an O vacancy near the interface of GeO2 on Ge(001) (model 2), 1.5 Å into the Ge from interface 1, total charge 0, reaction: Ge-Ge + H2O → Ge-OH + H-Ge | r2SCAN + harmonic transition-state theory (remark: one path at one site in one model; only H's modes are counted; no tunnelling; not checked against measurements) | kinetic isotope effect on the forward rate, hydrogen over deuterium (at 125 °C): 5.6 | kinetic isotope effect on the forward rate, hydrogen over deuterium (at 400 °C): 2.9
unbroken Si-O bond near the SiO2-on-Si(001) interface, 0.7 Å into the amorphous SiO2 from interface 1, total charge 0, reaction: among the atoms of Si-O + HF, a step that breaks F-H and forms Si-F and O-H | r2SCAN + harmonic transition-state theory (remark: one path at one site in one model; a more direct path may be much lower; the reactants have a lower arrangement; only H's modes are counted; no tunnelling; not checked against measurements) | kinetic isotope effect on the forward rate, hydrogen over deuterium (at 125 °C): 2.9 | kinetic isotope effect on the forward rate, hydrogen over deuterium (at 400 °C): 2.1
O vacancy near the interface of SiO2 on polar 4H-SiC surfaces, 1.2 Å into the amorphous SiO2 from interface 2, the C face, (000-1), of 4H-SiC against SiO2, total charge 0, reaction: among the atoms of Si-Si + H2, a step that breaks H-H and forms Si-H and Si-H | r2SCAN + harmonic transition-state theory (remark: one path at one site in one model; a more direct path may be much lower; only H's modes are counted; no tunnelling; not checked against measurements) | kinetic isotope effect on the forward rate, hydrogen over deuterium (at 125 °C): 1.5 | kinetic isotope effect on the forward rate, hydrogen over deuterium (at 400 °C): 1.7 | kinetic isotope effect on the reverse rate, hydrogen over deuterium (at 125 °C): 2.4 | kinetic isotope effect on the reverse rate, hydrogen over deuterium (at 400 °C): 1.8